1. WMoCSi (Pmm2): PBEsol (remark: without LO-TO splitting) top zone-centre optical mode 565 cm^-1